Calculated properties

reaction HfCpCl2* → HfCl2* + (Cp)* on Hf/N-terminated HfN(100); rev-vdW-DF2 (remark: a much lower path may exist; DFT didn't follow the whole path); Hf-C distance in the transition state (breaking bond): 2.89 Å; magnitude of the transition state's imaginary frequency (rigid slab): 46 cm-1; net Bader charge on the adsorbate in the transition state: -0.81 e; zero-point correction to the forward barrier: -0.05 eV